1. CuIrZr₄ (Cmmm): DFT-r2SCAN ε_2^inter(3 eV) 13, ε_2^inter(5 eV) 12
2. LaSiZn (I4̄m2): DFT-r2SCAN ε_2^inter(0.5 eV) 42, ε_2^inter(0.75 eV) 19, ε_2^inter(1 eV) 20, ε_2^inter(1.25 eV) 19, ε_2^inter(1.5 eV) 17, ε_2^inter(2 eV) 18
3. AgAu₄Bi (F4̄3m): DFT-r2SCAN ε_2^inter(3 eV) 14, ε_2^inter(5 eV) 6.1
4. Hf4RhIr2 (R-3m): DFT-r2SCAN ε_2^inter(0.5 eV) 33, ε_2^inter(0.75 eV) 29, ε_2^inter(1 eV) 21, ε_2^inter(1.25 eV) 18, ε_2^inter(1.5 eV) 20, ε_2^inter(2 eV) 16
5. IrRuTe₄ (P2/m): DFT-r2SCAN ε_2^inter(0.5 eV) 12, ε_2^inter(0.75 eV) 6.1, ε_2^inter(1 eV) 4.7, ε_2^inter(1.25 eV) 4.1, ε_2^inter(1.5 eV) 8.3, ε_2^inter(2 eV) 15
6. BaPdSi₄ (C2/m): DFT-r2SCAN ε_2^inter(3 eV) 15, ε_2^inter(5 eV) 9.1
7. Ag₃LiO₆Ru₂ (C2/m): DFT-r2SCAN ε_2^inter(0.5 eV) 12, ε_2^inter(0.75 eV) 7.5, ε_2^inter(1 eV) 7.5, ε_2^inter(1.25 eV) 3.6, ε_2^inter(1.5 eV) 0.70, ε_2^inter(2 eV) 5.2
8. As₄Pt₃RhSr₂ (P4̄m2): DFT-r2SCAN ε_2^inter(0.5 eV) 44, ε_2^inter(0.75 eV) 30, ε_2^inter(1 eV) 24, ε_2^inter(1.25 eV) 22, ε_2^inter(1.5 eV) 20, ε_2^inter(2 eV) 11
9. Ag₅BaIn₇ (Imm2): DFT-r2SCAN ε_2^inter(3 eV) 9.9, ε_2^inter(5 eV) 2.9
10. AgCuGa₂Sc₄ (R3̄m): DFT-r2SCAN ε_2^inter(0.5 eV) 71, ε_2^inter(0.75 eV) 31, ε_2^inter(1 eV) 15, ε_2^inter(1.25 eV) 16, ε_2^inter(1.5 eV) 18, ε_2^inter(2 eV) 15
11. Ba₃OSn (Imma): r2SCAN+rVV10 ε_2^inter(3 eV) 7.2, ε_2^inter(5 eV) 4.6
12. BiLa₈Si₅ (I4̄): DFT-r2SCAN ε_2^inter(0.5 eV) 18, ε_2^inter(0.75 eV) 23, ε_2^inter(1 eV) 26, ε_2^inter(1.25 eV) 22, ε_2^inter(1.5 eV) 18, ε_2^inter(2 eV) 14
13. Ga₂Rh (Pnma): DFT-r2SCAN ε_2^inter(3 eV) 18, ε_2^inter(5 eV) 13
14. HfNiTi₄ (P4/mmm): DFT-r2SCAN ε_2^inter(0.5 eV) 84, ε_2^inter(0.75 eV) 63, ε_2^inter(1 eV) 51, ε_2^inter(1.25 eV) 41, ε_2^inter(1.5 eV) 32, ε_2^inter(2 eV) 17
15. CMn₂Zn (R3m): DFT-r2SCAN ε_2^inter(3 eV) 13, ε_2^inter(5 eV) 11
16. Sc₂Zn₂Zr (P4/mbm): DFT-r2SCAN ε_2^inter(0.5 eV) 91, ε_2^inter(0.75 eV) 52, ε_2^inter(1 eV) 42, ε_2^inter(1.25 eV) 31, ε_2^inter(1.5 eV) 22, ε_2^inter(2 eV) 11
17. As₁₂CaIr₄ (Im3̄): DFT-r2SCAN ε_2^inter(0.5 eV) 33, ε_2^inter(0.75 eV) 17, ε_2^inter(1 eV) 4.1, ε_2^inter(1.25 eV) 5.2, ε_2^inter(1.5 eV) 3.2, ε_2^inter(2 eV) 6.1
18. Zr2Ni2In (Cmmm): DFT-r2SCAN ε_2^inter(0.5 eV) 55, ε_2^inter(0.75 eV) 40, ε_2^inter(1 eV) 32, ε_2^inter(1.25 eV) 23, ε_2^inter(1.5 eV) 17, ε_2^inter(2 eV) 19
19. IrNiSn₂ (Pnnm): DFT-r2SCAN ε_2^inter(3 eV) 9.3, ε_2^inter(5 eV) 11
20. AgPt₂Y (I4/mmm): DFT-r2SCAN ε_2^inter(0.5 eV) 1.5, ε_2^inter(0.75 eV) 9.5, ε_2^inter(1 eV) 14, ε_2^inter(1.25 eV) 24, ε_2^inter(1.5 eV) 27, ε_2^inter(2 eV) 26
21. Sc3AsTe2 (C2/c): DFT-r2SCAN ε_2^inter(3 eV) 8.1, ε_2^inter(5 eV) 9.5
22. Ba2AgIn2 (C2/m): DFT-r2SCAN ε_2^inter(3 eV) 8.9, ε_2^inter(5 eV) 3.8
23. ZrPtZnIn (F-43m): DFT-r2SCAN ε_2^inter(0.5 eV) 2.8, ε_2^inter(0.75 eV) 4.6, ε_2^inter(1 eV) 4.3, ε_2^inter(1.25 eV) 10, ε_2^inter(1.5 eV) 36, ε_2^inter(2 eV) 15
24. AuNi₄Y (F4̄3m): DFT-r2SCAN ε_2^inter(3 eV) 8.4, ε_2^inter(5 eV) 6.1